First-principles data

DFT-r2SCAN gives Ac(BH<sub>4</sub>)<sub>3</sub> [Fm-3c, No. 226] a hull distance of 0.0 meV per atom, a cohesive energy per atom of 3.49 eV/atom, a volumetric mass density of 2.05 g/cm³ and a formation energy per atom including spin-orbit coupling of -0.354 eV/atom.
r2SCAN+rVV10 gives C<sub>10</sub>H<sub>12</sub>ClN<sub>3</sub>O<sub>3</sub>S [Cc, No. 9] an average C Bader charge of 0.16 e, an average H Bader charge of 0.23 e, an average O Bader charge of -1.18 e, an average N Bader charge of -1.09 e, an average S Bader charge of 3.17 e and an average Cl Bader charge of -0.75 e.
DFT-r2SCAN predicts that Ti<sub>3</sub>TaCo<sub>4</sub> [R-3m, No. 166] has a volume of 13.6 Å³ per atom.
DFT-r2SCAN predicts that CuAg<sub>4</sub>Zn<sub>5</sub> [P4/mmm, No. 123] has a bulk modulus K of 112 GPa.
r2SCAN+rVV10 shifted to the HSE06 gap gives ordered Cs<sub>0.25</sub>Rb<sub>0.25</sub>Na<sub>0.5</sub>I [P2/m, No. 10] a refractive index along the b axis at 589 nm of 1.82, a real part of the refractive index for E ∥ a at 589 nm of 1.82 and a refractive index along c* at a wavelength of 589 nm of 1.83.
DFT-r2SCAN predicts that K<sub>3</sub>Tl<sub>2</sub>AcO<sub>6</sub> [C2/m, No. 12] has a r2SCAN band gap without spin-orbit coupling of 1.20 eV.
DFT-r2SCAN predicts that ZrFeRh<sub>4</sub>Zn<sub>2</sub> [P4/mmm, No. 123] has a Drude plasma energy ħΩ_p of 3.37 eV, a root mean square (RMS) electron velocity on the Fermi surface of 6.13 ×10⁵ m/s, a figure of merit ρ<sub>0λ</sub> of 27.2 ×10⁻¹⁶ Ω m², a minimum unscreened plasma frequency of 2.98 eV, a max. plasma freq. of 3.55 eV and a ρλ product along the best axis of 24.9 ×10⁻¹⁶ Ω m².
r2SCAN+U shifted to the HSE06 gap predicts that ZnCrSi<sub>4</sub>O<sub>10</sub> [P4/ncc, No. 130] has an absorption threshold for vertical transitions at α = 1 μm⁻¹ of 4.81 eV, a computed blueshift of the absorption onset from the bandgap of 0.38 eV, an absorption threshold for vertical transitions at α = 10 μm⁻¹ of 6.50 eV, a linear absorption coefficient (direct transitions, 589 nm) of 0.00 per μm and an ideal PCE at 0.5 μm absorber thickness (direct transitions only) of 0.0 %.
DFT-r2SCAN predicts that Ca<sub>2</sub>Mg<sub>2</sub>Cu<sub>3</sub> [C2/m, No. 12] has a mean Ca Bader volume of 18.7 Å3, a mean Mg Bader volume of 9.6 Å3 and a mean Cu Bader volume of 32.1 Å3.
r2SCAN+rVV10 predicts that HoBi [Fm-3m, No. 225] has an ε<sub>2</sub>^inter(3 eV) of 13 and an ε<sub>2</sub>^inter(5 eV) of 9.9.
DFT-r2SCAN predicts that mullite-type Bi<sub>2</sub>Ga<sub>2</sub>Al<sub>2</sub>O<sub>9</sub> has an average Bi Bader charge of 1.92 e, an average Ga Bader charge of 1.97 e, an average Al Bader charge of 2.59 e and an average O Bader charge of -1.44 e.
DFT-r2SCAN predicts that ordered ZrCuGe<sub>0.5</sub>Si<sub>0.5</sub>P [P-4m2, No. 115] has an ε<sub>2</sub>^inter(3 eV) of 16 and an ε<sub>2</sub>^inter(5 eV) of 13.
r2SCAN+rVV10 gives FeNbTe3 [P21/m] an elastic shear modulus of 20.8 GPa, a tensile modulus of 49.9 GPa, a Poisson's ratio of 0.20, a volumetric mass density of 6.59 g/cm³, a bulk modulus −V(∂P/∂V) of 24.9 GPa and a universal anisotropy index A^U of 1.3.
DFT-HSE06 predicts that Tl<sub>2</sub>NbOCl<sub>5</sub> [I4mm, No. 107] has a computed E<sub>g</sub> of 2.99 eV.
r2SCAN+rVV10 gives Tl<sub>2</sub>BaGeBr<sub>6</sub> [P2<sub>1</sub>/c, No. 14] a 6s-projected electron count per Tl site in the occupied bands of 2.0, a thallium 6s band centre (filled states only, valence band top at zero) of -3.62 eV, a 6p-projected electron count per Tl site in the occupied bands of 0.8, a 5p-projected electron count per Ba site in the occupied bands of 6.0, a barium 5p band centre (filled states only, valence band top at zero) of -11.92 eV and a 4s-projected electron count per Ge site in the occupied bands of 2.0.
r2SCAN+rVV10 gives C20H16N14Ni [P-1] a 1s-projected electron count per H site in the occupied bands of 0.6 and a hydrogen 1s band centre (filled states only, valence band top at zero) of -6.48 eV.
r2SCAN+rVV10 shifted to the HSE06 gap predicts that C<sub>16</sub>H<sub>12</sub>Cl<sub>2</sub>O<sub>2</sub>S [P-1, No. 2] has an index of refraction at 589 nm along a principal axis tilted 18° from a of 1.61, a n (λ = 589 nm, E at 21° to b) of 1.96 and a refractive index at 589 nm at 24° to the c axis of 2.36.
r2SCAN+SOC gives C<sub>10</sub>H<sub>10</sub>Br<sub>2</sub>HgN<sub>6</sub>O<sub>2</sub> [P-1, No. 2] a SOC-corrected r2SCAN band gap of 2.25 eV.
r2SCAN+rVV10 predicts that (N2H6)(BF4)2 [P-1] has a 2p-projected electron count per B site in the occupied bands of 0.8, a boron 2p band centre (filled states only, valence band top at zero) of -4.04 eV, a 2p-projected electron count per N site in the occupied bands of 3.7, a nitrogen 2p band centre (filled states only, valence band top at zero) of -6.22 eV, a 1s-projected electron count per H site in the occupied bands of 0.4 and a hydrogen 1s band centre (filled states only, valence band top at zero) of -6.08 eV.
DFT-r2SCAN gives VCoNiRh [Pmmm, No. 47] a volume-specific absorption cross-section σ<sub>abs</sub>/V of a small sphere in H₂O (400–700 nm) of 7.1 μm²/μm³ and a volume-specific absorption cross-section σ<sub>abs</sub>/V of a small sphere in H₂O (700–1350 nm) of 2.1 μm²/μm³.
DFT-r2SCAN gives ScZr2Fe [Immm] a second-order elastic constant C<sub>44</sub> of 53.3 GPa, a second-order elastic constant C<sub>55</sub> of 51.8 GPa and a second-order elastic constant C<sub>66</sub> of 38.5 GPa.
r2SCAN+SOC gives Ca<sub>2</sub>CuO<sub>2</sub>Br [R-3m, No. 166] a VB split-off energy of 0.18 eV, a VB spin splitting of 0.00 meV, a VB spin-splitting coefficient α of 0.00 eV Å, a spin-splitting energy ΔE (CB) of 0.00 meV and a conduction band spin splitting parameter α<sub>c</sub> of 0.00 eV Å.
DFT-r2SCAN predicts that Dy<sub>4</sub>Ni<sub>2</sub>InGe<sub>4</sub> [C2/m, No. 12] has a product of resistivity and electron mean free path along the least favourable axis of 42.4 ×10⁻¹⁶ Ω m².
DFT-r2SCAN predicts that Hf3Ti3GaSb2 [P-62m] has a volume of 19.4 Å³ per atom.
DFT-r2SCAN predicts that Ba<sub>5</sub>AgIn<sub>4</sub> [P4/mmm, No. 123] has a mean Ba Bader volume of 31.2 Å3, a mean Ag Bader volume of 40.6 Å3 and a mean In Bader volume of 45.4 Å3.
DFT-HSE06 predicts that Ba<sub>4</sub>ScWReO<sub>12</sub> [R3m, No. 160] has a computed E<sub>g</sub> (direct) of 3.30 eV, a computed E<sub>gap</sub> with SO coupling of 3.20 eV and a computed E<sub>g</sub>^dir (with SOC) of 3.24 eV.
DFT-r2SCAN predicts that SrRu<sub>2</sub>Zn<sub>2</sub>C [P4/mmm, No. 123] has a Drude plasma energy ħΩ_p of 2.87 eV, a root mean square (RMS) electron velocity on the Fermi surface of 3.43 ×10⁵ m/s, a figure of merit ρ<sub>0λ</sub> of 23.6 ×10⁻¹⁶ Ω m², a minimum unscreened plasma frequency of 2.83 eV, a max. plasma freq. of 2.94 eV and a ρλ product along the best axis of 21.7 ×10⁻¹⁶ Ω m².
DFT-r2SCAN gives AuHf<sub>4</sub>S<sub>8</sub> [F-43m, No. 216] a volume of 22.3 Å³ per atom.
r2SCAN+U+rVV10 predicts that PbSnVCl<sub>6</sub> [P-31c, No. 163] has a magnetic moment per atom of 0.33 Bohr magnetons per atom.
r2SCAN+rVV10 shifted to the HSE06 gap gives ScSeAt [Pmmn, No. 59] a real part of the refractive index for E ∥ a at 589 nm of 3.13, a refractive index along the b axis at 589 nm of 3.00 and a real part of the refractive index for E ∥ c at 589 nm of 2.80.
r2SCAN+rVV10 gives NaSrBi [P-62m, No. 189] a splitting of the top two valence bands of 0.08 eV.
DFT-r2SCAN predicts that Hf<sub>6</sub>CP<sub>2</sub> [P2<sub>1</sub>/c, No. 14] has a Hf 5d contribution to N(E<sub>F</sub>) in states per eV per Hf atom of 0.66, a C 2p contribution to N(E<sub>F</sub>) in states per eV per C atom of 0.087 and a P 3p contribution to N(E<sub>F</sub>) in states per eV per P atom of 0.075.